Computed values

We ran r²SCAN on AgSnTlS3 (Cmcm, orthorhombic) (biaxially strained by +1.6% in the (001) plane, cell otherwise fixed) and found that its theoretical band gap is 0.58 eV. When AGS (P3m1, trigonal) (uniaxial [11-20] strain of +3%) is calculated with PET-OMat-S (machine-learned potential), the energy relative to the unstrained cell is -1.728 meV/atom and the uniaxial stress, positive in tension is 0.302 GPa. When CuSiO3 (R3c) is calculated with r²SCAN, the net magnetic moment is 0.20 μB/atom. When Sc2AuIn (P4/mmm, tetragonal) is calculated with vdW-DF3-opt1, the density of states within about 0.2 eV of the Fermi level is 0.765 states/eV per atom and the mean Fermi velocity is 3.427 10⁵ m/s. When CaZn3O4 (P1) (P1 order with 42% unlike pairs) is calculated with HSE (remark: doubtful: it includes the strain energy of another functional's geometry), the energy relative to the Cm order is 0.215 meV/atom. We ran r²SCAN on ZrSi5C6 (P-4m2) and found that its volume is 11.3 Å³/atom. When ZnCoCr3AlSe8 (R3m) is calculated with vdW-DF2 (remark: not the ground state; doubtful: it includes the strain energy of another functional's geometry), the formation energy is -0.53 eV/atom. When KAgZn2F6 (P4/mmm, tetragonal) is calculated with r²SCAN, the formation energy is -2.42 eV/atom. We ran GGA-PBEsol on Sr4Zr3HfO12 (P4/mmm, tetragonal) (under 2 GPa pressure) (remark: doubtful) and found that its hole mass (harmonic mean over directions) is 1.218 m_e. We ran HISS+SOC on Sn3Ge2Si7 (P3m1, trigonal) (biaxially strained by +2% in the (11-20) plane, cell otherwise fixed) and found that its theoretical band gap is 0.71 eV. We ran MVS on triiron boride (I-42m, tetragonal) ((100) in-plane biaxial strain of -2.4%) and found that its net magnetic moment is 1.74 μB/atom. When MnWCr10 (P-1, triclinic) is calculated with PET-OMat-S (machine-learned potential), the lowest optical phonon at the zone centre (negative if imaginary) is 145.6 cm⁻¹. When Fe7Co3PdNi3 (P4mm, tetragonal) is calculated with PBEsol+SOC, the density of states within about 0.4 eV of the Fermi level is 1.008 states/eV per atom, the largest spin moment on one atom is 2.725 μB and the largest orbital moment on one atom, in size is 0.093 μB. When RaCaScBiO6 (F-43m) is calculated with GGA-PBEsol, the volume is 14.3 Å³/atom. We ran r²SCAN on Al2B2P3Sb (P3m1, trigonal) and found that its density of states within about 0.2 eV of the Fermi level is 0.193 states/eV per atom. We ran r²SCAN on UPSe (P4/nmm, tetragonal) and found that its bulk modulus is 86 GPa. We ran DFT-LDA on indium monobismuthide (P21/m, monoclinic) (remark: doubtful: it includes the strain energy of another functional's geometry) and found that its energy relative to the P2/m order with 50% unlike pairs is 13.49 meV/atom. We ran r²SCAN on CsSnS3 (P-1, triclinic) and found that its formation energy is -0.87 eV/atom. When LuNi7O12 (Im-3, cubic) is calculated with N12 (remark: doubtful), the volume is 8.9 Å³/atom. When AgHg2GaS4 (I-42m) is calculated with DFT-LDA, the elastic constant C33 is 84.42 GPa, the elastic constant C44 is 22.32 GPa, the Poisson's ratio (Hill average) is 0.400, the longitudinal speed of sound in a polycrystal is 3.845 km/s, the transverse speed of sound in a polycrystal is 1.571 km/s and the elastic Debye temperature is 187.0 K. We ran PET-OMat-S (machine-learned potential) on CuSnBi (P-43m, cubic) (remark: without LO-TO splitting) and found that its highest zone-center phonon frequency is 135 cm-1. We ran r²SCAN on NaAlSe2 (I4/mcm, tetragonal) and found that its theoretical band gap is 2.99 eV. When LaPdMnGe2 (I-4m2, tetragonal) (magnetic configuration: parallel) is calculated with MS-PBEl, the theoretical band gap is 0.00 eV. We ran HSE12 on ilmenite-type zinc metasilicate ((10-10) in-plane biaxial strain of -1%) and found that its theoretical band gap is 6.60 eV.